Computed values

We ran r2SCAN on Mn_Zn in chalcopyrite ZnSiAs2 (1-in-10 replacement) and found that its substitution energy is 0.21 eV. We ran MS-B86bl on S_F in PdSrF6 (#148) (1-in-24 replacement) (remark: doubtful: it includes the strain energy of another functional's geometry) and found that its substitution energy is 3.68 eV. When Ni_Pd in Pd2Pt9Ti (#123) (1-in-4 replacement) is calculated with r2SCAN, the substitution energy is -0.02 eV. We ran LDA on Ag substituting for Pd in ZrPd2Au (I4/mmm) (1 in 16) (remark: doubtful: it includes the strain energy of another functional's geometry) and found that its substitution energy is 1.10 eV. When Pb substituting for Ag in AgHg2AlS4 (I-42m) (1 in 5) is calculated with r2SCAN, the substitution energy is 0.61 eV. When Zn_Li (next to 4 Li and 4 Ni) in InNiLi2 (#216) (1-in-16 replacement) is calculated with r2SCAN, the substitution energy is -0.33 eV. We ran PET-OMat-S (machine-learned potential) on Ti substituting for Pt in L10 NiPt (P4/mmm) (1 in 16) and found that its substitution energy is -2.14 eV. When Na_Ta in C15 Laves phase V2Ta (1-in-8 replacement) is calculated with PET-OMAD-S (machine-learned potential), the substitution energy is 4.14 eV.